DFT results

r2SCAN meta-GGA run on BaZnGa3 (I-4m2, #119) (remark: metallic, and in good metals electrons carry most of the heat) finished: electronic thermal conductivity by Wiedemann Franz at 300 K = 29 W/(m K), bulk over shear modulus = 1.54, longitudinal sound speed = 4.02 km/s, transverse sound speed = 2.38 km/s, mean sound speed = 2.63 km/s, Debye temperature = 279 K, minimum lattice thermal conductivity = 0.62 W/(m K)
r2SCAN meta-GGA run on MnCoGe (P3m1, #156) (remark: metallic, and in good metals electrons carry most of the heat) finished: electronic thermal conductivity by Wiedemann Franz at 300 K (PBEsol) = 15 W/(m K), bulk over shear modulus = 2.18, longitudinal sound speed = 5.12 km/s, transverse sound speed = 2.73 km/s, mean sound speed = 3.05 km/s, Debye temperature = 388 K, minimum lattice thermal conductivity = 1.1 W/(m K)
r2SCAN meta-GGA run on LaYRhGe (Amm2, #38) (remark: metallic, and in good metals electrons carry most of the heat) finished: electronic thermal conductivity by Wiedemann Franz at 300 K (PBEsol) = 6.0 W/(m K), bulk over shear modulus = 2.21, longitudinal sound speed = 4.23 km/s, transverse sound speed = 2.25 km/s, mean sound speed = 2.51 km/s, Debye temperature = 259 K, minimum lattice thermal conductivity = 0.58 W/(m K)
r2SCAN meta-GGA run on W2AlSi3 (P4mm, #99) (remark: metallic, and in good metals electrons carry most of the heat) finished: electronic thermal conductivity by Wiedemann Franz at 300 K = 30 W/(m K), bulk over shear modulus = 1.37, longitudinal sound speed = 6.67 km/s, transverse sound speed = 4.06 km/s, mean sound speed = 4.48 km/s, Debye temperature = 556 K, minimum lattice thermal conductivity = 1.4 W/(m K)
r2SCAN meta-GGA run on MgPdPtAu (Pmmm, #47) (remark: metallic, and in good metals electrons carry most of the heat) finished: electronic thermal conductivity by Wiedemann Franz at 300 K = 100 W/(m K), bulk over shear modulus = 2.82, longitudinal sound speed = 4.11 km/s, transverse sound speed = 2.02 km/s, mean sound speed = 2.27 km/s, Debye temperature = 269 K, minimum lattice thermal conductivity = 0.72 W/(m K)
r2SCAN meta-GGA run on NiAs-type CrTe (remark: metallic, and in good metals electrons carry most of the heat) finished: electronic thermal conductivity by Wiedemann Franz at 300 K (PBEsol) = 22 W/(m K), bulk over shear modulus = 3.25, longitudinal sound speed = 3.83 km/s, transverse sound speed = 1.79 km/s, mean sound speed = 2.02 km/s, Debye temperature = 209 K, minimum lattice thermal conductivity = 0.50 W/(m K)
r2SCAN meta-GGA run on Sc3MgO (Pmmm, #47) (remark: metallic, and in good metals electrons carry most of the heat) finished: electronic thermal conductivity by Wiedemann Franz at 300 K = 24 W/(m K), bulk over shear modulus = 1.57, longitudinal sound speed = 6.78 km/s, transverse sound speed = 3.98 km/s, mean sound speed = 4.41 km/s, Debye temperature = 495 K, minimum lattice thermal conductivity = 1.2 W/(m K)
r2SCAN meta-GGA run on Zr3Sn (Pm-3m, #221) (remark: metallic, and in good metals electrons carry most of the heat) finished: electronic thermal conductivity by Wiedemann Franz at 300 K = 12 W/(m K), bulk over shear modulus = 2.55, longitudinal sound speed = 4.68 km/s, transverse sound speed = 2.37 km/s, mean sound speed = 2.66 km/s, Debye temperature = 282 K, minimum lattice thermal conductivity = 0.66 W/(m K)
r2SCAN meta-GGA run on HfTa2B6 (P6/mmm, #191) (remark: metallic, and in good metals electrons carry most of the heat) finished: electronic thermal conductivity by Wiedemann Franz at 300 K (PBEsol) = 98 W/(m K), bulk over shear modulus = 1.32, longitudinal sound speed = 7.06 km/s, transverse sound speed = 4.33 km/s, mean sound speed = 4.78 km/s, Debye temperature = 676 K, minimum lattice thermal conductivity = 2.0 W/(m K)
r2SCAN meta-GGA run on Zr4BN3 (Pm-3m, #221) (remark: metallic, and in good metals electrons carry most of the heat) finished: electronic thermal conductivity by Wiedemann Franz at 300 K = 31 W/(m K), bulk over shear modulus = 1.47, longitudinal sound speed = 8.07 km/s, transverse sound speed = 4.82 km/s, mean sound speed = 5.33 km/s, Debye temperature = 682 K, minimum lattice thermal conductivity = 1.8 W/(m K)
r2SCAN meta-GGA run on Ti2Ir3In2 (R-3m, #166) (remark: metallic, and in good metals electrons carry most of the heat) finished: electronic thermal conductivity by Wiedemann Franz at 300 K = 38 W/(m K), bulk over shear modulus = 2.41, longitudinal sound speed = 4.65 km/s, transverse sound speed = 2.41 km/s, mean sound speed = 2.69 km/s, Debye temperature = 310 K, minimum lattice thermal conductivity = 0.79 W/(m K)
r2SCAN meta-GGA run on Sr2Zn3Ge (Pmm2) (remark: metallic, and in good metals electrons carry most of the heat) finished: electronic thermal conductivity by Wiedemann Franz at 300 K = 24 W/(m K), bulk over shear modulus = 1.58, longitudinal sound speed = 4.10 km/s, transverse sound speed = 2.40 km/s, mean sound speed = 2.66 km/s, Debye temperature = 271 K, minimum lattice thermal conductivity = 0.58 W/(m K)